Computed values

When interstitial H in alpha-Al2O3 (space group R-3c) (charge -1, no free-carrier scattering, 1e20 defects/cm³) is calculated with PBEsol (partly with r2SCAN force constants) + T-matrix and Boltzmann transport (remark: the same calculation in r2SCAN missed its lab check on dopants that give free carriers; the defect's scattering is probably a little low), the lattice thermal conductivity at 300 K (perpendicular to c) is 31.6 W/(m K) and the lattice thermal conductivity at 300 K (along c) is 32.3 W/(m K).
When Rh on Mg's site in MgO (space group Fm-3m) (charge +1, no free-carrier scattering, 1e20 defects/cm³) is calculated with HSE06 (partly with r2SCAN force constants) + T-matrix and Boltzmann transport (remark: the same calculation in r2SCAN missed its lab check on dopants that give free carriers; the defect's scattering is probably a little low), the lattice thermal conductivity at 300 K (with only the defect's force-constant change) is 51.7 W/(m K).
When scandium at the zinc position in zinc oxide (ZnO) (charge +1, no free-carrier scattering, 1e20 defects/cm³, averaged over directions) is calculated with HSE06 (partly with r2SCAN force constants) + T-matrix and Boltzmann transport (remark: the same calculation in r2SCAN missed its lab check on dopants that give free carriers; the defect's scattering is probably a little low), the lattice thermal conductivity at 300 K (free paths limited by boundaries to 20 nm) is 10.2 W/(m K), the lattice thermal conductivity at 300 K (free paths limited by boundaries to 100 nm) is 20.2 W/(m K) and the lattice thermal conductivity at 300 K (free paths limited by boundaries to 1000 nm) is 34.2 W/(m K).
When boron at the aluminum position in aluminum arsenide (AlAs) (neutral, 1e20 defects/cm³) is calculated with HSE06 (partly with r2SCAN force constants) + T-matrix and Boltzmann transport (remark: the same calculation in r2SCAN missed its lab check), the lattice thermal conductivity at 300 K (with only the defect's mass change) is 90.1 W/(m K) and the lattice thermal conductivity at 300 K (with only the defect's force-constant change) is 58.2 W/(m K).
We ran HSE06 (partly with r2SCAN force constants) + T-matrix and Boltzmann transport on hydrogen at the nitrogen position in gallium nitride (GaN) (neutral, H relaxed off the site, like an interstitial beside a vacancy, 1e20 defects/cm³, averaged over directions) (remark: the same calculation in r2SCAN missed its lab check; from a small supercell, whose images affect the defect strongly) and found that its lattice thermal conductivity at 300 K (with only the defect's mass change) is 234 W/(m K) and its lattice thermal conductivity at 300 K (with only the defect's force-constant change) is 78.3 W/(m K).
We ran r2SCAN + T-matrix and Boltzmann transport on hafnium at the beryllium position in wurtzite beryllium oxide (space group P6$_{3}$mc) (charge +2, no free-carrier scattering, averaged over directions) (remark: this method missed its lab check on dopants that give free carriers; the defect's scattering is probably a little low; rough, as an atom is too loosely held to be harmonic) and found that its lattice thermal conductivity at 300 K (1e17 defects/cm³) is 352 W/(m K), its lattice thermal conductivity at 300 K (1e18 defects/cm³) is 340 W/(m K), its lattice thermal conductivity at 300 K (1e19 defects/cm³) is 278 W/(m K), its lattice thermal conductivity at 300 K (1e20 defects/cm³) is 120 W/(m K) and its lattice thermal conductivity at 300 K (1e21 defects/cm³) is 23.3 W/(m K).
When Cd on Ga's site in zinc-blende GaAs (space group F-43m) (charge -1, no free-carrier scattering, 1e20 defects/cm³) is calculated with HSE06 (partly with r2SCAN force constants) + T-matrix and Boltzmann transport (remark: the same calculation in r2SCAN missed its lab check on dopants that give free carriers; the defect's scattering is probably a little low), the lattice thermal conductivity at 300 K (with only the defect's force-constant change) is 33.8 W/(m K).
When indium vacancies in indium arsenide (InAs) (charge -3, no free-carrier scattering, 1e20 defects/cm³) is calculated with HSE06 (partly with r2SCAN force constants) + T-matrix and Boltzmann transport (remark: the same calculation in r2SCAN missed its lab check on dopants that give free carriers; the defect's scattering is probably a little low; from a small supercell, whose images affect the defect strongly; a lower structure may have been missed; this charge state may not be the stable one), the lattice thermal conductivity at 300 K (free paths limited by boundaries to 20 nm) is 2.16 W/(m K), the lattice thermal conductivity at 300 K (free paths limited by boundaries to 100 nm) is 3.50 W/(m K) and the lattice thermal conductivity at 300 K (free paths limited by boundaries to 1000 nm) is 5.70 W/(m K).
We ran PBEsol (partly with r2SCAN force constants) + T-matrix and Boltzmann transport on vanadium at the silicon position in 4H-silicon carbide (4H polytype, quasi-cubic (k) Si site, charge +1, no free-carrier scattering, averaged over directions) (remark: the same calculation in r2SCAN missed its lab check on dopants that give free carriers; the defect's scattering is probably a little low; from a small supercell, whose images affect the defect strongly) and found that its lattice thermal conductivity at 300 K (1e17 defects/cm³) is 425 W/(m K), its lattice thermal conductivity at 300 K (1e18 defects/cm³) is 419 W/(m K), its lattice thermal conductivity at 300 K (1e19 defects/cm³) is 375 W/(m K), its lattice thermal conductivity at 300 K (1e20 defects/cm³) is 235 W/(m K) and its lattice thermal conductivity at 300 K (1e21 defects/cm³) is 100 W/(m K).
When zirconium at the boron position in cubic boron nitride (charge +1, no free-carrier scattering, 1e20 defects/cm³) is calculated with HSE06 (partly with r2SCAN force constants) + T-matrix and Boltzmann transport (remark: the same calculation in r2SCAN missed its lab check on dopants that give free carriers; the defect's scattering is probably a little low; from a small supercell, whose images affect the defect strongly), the lattice thermal conductivity at 300 K (free paths limited by boundaries to 20 nm) is 55.8 W/(m K), the lattice thermal conductivity at 300 K (free paths limited by boundaries to 100 nm) is 130 W/(m K) and the lattice thermal conductivity at 300 K (free paths limited by boundaries to 1000 nm) is 207 W/(m K).
When Fe on In's site in bixbyite In2O3 (space group Ia-3) (S6-symmetric In site, neutral, 5 unpaired electrons) is calculated with r2SCAN + T-matrix and Boltzmann transport (remark: this method missed its lab check; leaves out scattering by the defect's spin or reorientation), the lattice thermal conductivity at 300 K (1e17 defects/cm³) is 13.4 W/(m K), the lattice thermal conductivity at 300 K (1e18 defects/cm³) is 13.4 W/(m K), the lattice thermal conductivity at 300 K (1e19 defects/cm³) is 13.4 W/(m K), the lattice thermal conductivity at 300 K (1e20 defects/cm³) is 13.0 W/(m K) and the lattice thermal conductivity at 300 K (1e21 defects/cm³) is 10.9 W/(m K).
When zirconium at the silicon position in β-silicon nitride (neutral, 1e20 defects/cm³) is calculated with HSE06 (partly with r2SCAN force constants) + T-matrix and Boltzmann transport (remark: the same calculation in r2SCAN missed its lab check; may not be converged in the phonon mesh; this method makes the pure crystal's conductivity far too high), the lattice thermal conductivity at 300 K (perpendicular to c) is 53.4 W/(m K) and the lattice thermal conductivity at 300 K (along c) is 96.5 W/(m K).
When hydrogen at the oxygen position in tetragonal rutile tin dioxide (charge +1, no free-carrier scattering, 1e20 defects/cm³, averaged over directions) is calculated with HSE06 (partly with r2SCAN force constants) + T-matrix and Boltzmann transport (remark: the same calculation in r2SCAN missed its lab check on dopants that give free carriers), the lattice thermal conductivity at 300 K (with only the defect's mass change) is 47.3 W/(m K).
When B on Ga's site in zinc-blende GaP (space group F-43m) (neutral, 1e20 defects/cm³) is calculated with PBEsol (partly with r2SCAN force constants) + T-matrix and Boltzmann transport (remark: the same calculation in r2SCAN missed its lab check), the lattice thermal conductivity at 300 K (free paths limited by boundaries to 20 nm) is 6.40 W/(m K), the lattice thermal conductivity at 300 K (free paths limited by boundaries to 100 nm) is 14.3 W/(m K) and the lattice thermal conductivity at 300 K (free paths limited by boundaries to 1000 nm) is 31.7 W/(m K).
When zinc at the aluminum position in aluminum antimonide (AlSb) (charge -1, no free-carrier scattering, 1e20 defects/cm³) is calculated with r2SCAN + T-matrix and Boltzmann transport (remark: this method missed its lab check on dopants that give free carriers), the lattice thermal conductivity at 300 K (with only the defect's mass change) is 50.4 W/(m K).
We ran HSE06 (partly with r2SCAN force constants) + T-matrix and Boltzmann transport on hafnium at the gallium position in beta-gallium(III) oxide (octahedral Ga site, charge +1, no free-carrier scattering, 1e20 defects/cm³, axes b < c < a) (remark: the same calculation in r2SCAN missed its lab check on dopants that give free carriers; the defect's scattering is probably a little low) and found that its lattice thermal conductivity at 300 K (along a) is 10.1 W/(m K), its lattice thermal conductivity at 300 K (along b) is 16.2 W/(m K) and its lattice thermal conductivity at 300 K (perpendicular to a and b) is 13.3 W/(m K).